Calculated properties

| compound | symmetry | system | theory | remark | substitution energy [eV] |
|---|---|---|---|---|---|
| CuIr$_{3}$La$_{2}$P$_{4}$ | C222 | Ag replacing Ir (4-fold site), substituted fraction x = 1/9 | HSE | doubtful: it includes the strain energy of another functional's geometry | 0.31 |
| 1T-titanium disulfide | - | F replacing S, substituted fraction x = 1/18 | r²SCAN | doubtful: it includes the strain energy of another functional's geometry | -2.67 |
| chalcopyrite silver gallium sulfide | I-42d | Ta replacing Ga, substituted fraction x = 1/10 | GGA-PBEsol | - | 1.51 |
| tellurium dioxide | C2/c | Sc replacing Te, substituted fraction x = 1/8 | optB88-vdW | doubtful: it includes the strain energy of another functional's geometry | -4.64 |
| Br$_{3}$InZn | P1 | Au replacing Zn (site 1 of 2), substituted fraction x = 1/6 | r²SCAN | doubtful: it includes the strain energy of another functional's geometry | 2.59 |
| HfTi4C2N3 | I4mm | Nb substituting for Hf, 1 in 5 | r2SCAN+SOC | - | 1.32 |
| Sb$_{4}$Sc$_{3}$Y | Cmmm | Ca replacing Sc (site 1 of 2), substituted fraction x = 1/12 | GGA-PBEsol | - | 0.57 |
| GeH$_{2}$K$_{3}$NO$_{3}$ | P-1 | Sb replacing Ge, substituted fraction x = 1/4 | HSE | - | 2.74 |
| ordered Sn$_{0.75}$Ge$_{0.25}$S$_{0.25}$Se$_{1.75}$ | Cm | Te replacing Se (site 6 of 7), substituted fraction x = 1/21 | r2SCAN+D3(BJ) | - | 0.61 |
| TiAl3-type InPd$_{3}$ | - | Ni replacing In, substituted fraction x = 1/8 | r²SCAN | doubtful | 2.36 |
| MnP$_{2}$Ti$_{6}$ | P31m | Hf replacing Ti (12-fold site), substituted fraction x = 1/18 | GGA-PBEsol | - | 0.46 |
| Co$_{2}$Ge$_{2}$Ni | Pmma | In replacing Ge (9-fold site), substituted fraction x = 1/12 | PET-OMat-S (machine-learned potential) | - | 0.90 |